At the r2SCAN + one-dimensional multiphonon theory with HSE06 coupling level, the Sc-vacancy pair (ScGa–VGa) in hexagonal gallium nitride (spin state with total moment 2 μB for defect charge -1 and 1 μB for defect charge -2) (remark: such values missed their lab check badly, and real capture can be far faster) shows a direct multiphonon capture cross-section at 300 K (electron capture at charge -1) of 2.2e-21 cm².